Simulation summary

compound  system  method  remark  Bader charge of the Zr atom [e]  total net charge on the ligands (Bader) [e]  displacement of the Zr atom toward the vacuum [Å]  shortest surface bond of the Zr atom [Å]  CN of Zr to the surface (remaining bonds, excluding ligands)
fluorinated monoclinic ZrO2(-111) surface at a F coverage of 18.0 nm⁻²  top Zr atom (originally bonded to 6 F; already out on the surface, 6.4 Å from its lattice site) carrying 3 OiPr (the surface has 3 F fewer), after surface restructuring, in a cell of 1.33 nm²  r²SCAN+rVV10  includes a rearrangement of the surface; the surface has many rebuilt forms, and lower ones may exist; the surface is metastable, as it has a lower form  2.66  -1.66  -1.19  2.17  3
β-ZrF4(100) + 1 ZrF4 unit  added Zr atom (originally bonded to 6 F) carrying 4 NH2 (the surface has 4 F fewer), simulation cell with a 1.54 nm² cross-section parallel to the surface  r²SCAN+rVV10  a state may be metastable  2.65  -2.16  -0.13  2.08  3